Computed values

| Compound | Case | Method | Remark | Result |
|---|---|---|---|---|
| silicon (100) surface (2×1) whose dimers each carry one hydrogen atom and one NH2 group, with all the groups on the same side of the row | surface Si atom (bonded to N and Si, and to 2 O of the adsorbate; 0.9 Å below the adsorbate-free surface's top heavy atom) beside reacted RuO4 (split into ORu (on Si) and 3 × O (on Si)), surface concentration Γ = 0.85 nm⁻² | r2SCAN ΔSCF on r2SCAN+rVV10 geometries | its lab check passed, but had no case like this; other products may be lower | Si 2p3/2 binding energy (referenced to the vacuum level of the adsorbate-free surface, calibrated to one measured line) 105.48 eV; Si 2p3/2 BE shift from the substrate signal 2.23 eV; Si 2p3/2 BE shift from the substrate line (initial-state part only) 1.02 eV; final-state contribution to the Si 2p3/2 core-level shift relative to the substrate peak 1.21 eV |
| bare (0001) β-Si3N4 | surface Si atom (bonded to 3 N, and to C of the adsorbate; 0.2 Å below the adsorbate-free surface's top heavy atom; one of 3 alike) beside reacted AlEt3 (split into Al (on N) and 3 × C2H5 (on Si)), surface concentration Γ = 0.67 nm⁻² | PBEsol ΔSCF on r2SCAN+rVV10 geometries | its lab check passed, but had no case like this; the surface is metastable, as it has a lower form; other products may be lower | Si 2p3/2 binding energy (referenced to the vacuum level of the adsorbate-free surface, calibrated to one measured line) 106.89 eV; Si 2p3/2 BE shift from the substrate signal 0.17 eV |
| Si-terminated bare CoSi2(111) surface (outermost trilayer Si-Co-Si) | surface Si atom (bonded to 3 Co and 3 Si, and to Cl of the adsorbate; 0.1 Å below the adsorbate-free surface's top heavy atom; one of 2 alike) beside reacted NbCl5 (split into Cl3Nb (on Co and Si) and 2 × Cl (on Si)), surface concentration Γ = 0.91 nm⁻² | r2SCAN ΔSCF on r2SCAN+rVV10 geometries | its lab check passed, but had no case like this; other products may be lower | Si 2p3/2 BE (vs. EF, one-point calibration to experiment) 99.73 eV; Si 2p3/2 BE shift from the substrate signal 0.34 eV; Si 2p3/2 BE shift from the substrate line (initial-state part only) 0.33 eV; final-state contribution to the Si 2p3/2 core-level shift relative to the substrate peak 0.01 eV |
| bare Si0.5Ge0.5(100), with buckled dimers (p(2×2)) | Si atom (bonded to 2 H and 2 I) of intact adsorbed SiH2I2, coverage 0.82 per nm² | PBEsol ΔSCF on r2SCAN+rVV10 geometries | its lab check passed, but had no case like this; one random arrangement of the alloy; at best metastable, as a reacted form is lower; less sure, as electrons probably drifted into a level that the hole pulls down | Si 2p3/2 binding energy (referenced to the vacuum level of the adsorbate-free surface, calibrated to one measured line) 106.64 eV; Si 2p3/2 BE shift from the substrate signal 2.35 eV |
| α-quartz SiO2(10-10) (vicinal silanol density 7.6 nm⁻²) | Si atom (in SiH3; bonded to 3 H, and to O of the surface) of the adsorbed product of the step O-H* + SiH3(NiPr2) → O-SiH3* + HNiPr2, surface concentration Γ = 0.76 nm⁻² | HSE06 ΔSCF on r2SCAN+rVV10 geometries | its lab check passed, but had no case like this; the product may have lower forms | Si 2p3/2 binding energy (referenced to the vacuum level of the adsorbate-free surface, calibrated to one measured line) 107.43 eV; Si 2p3/2 BE shift from the substrate signal -1.40 eV |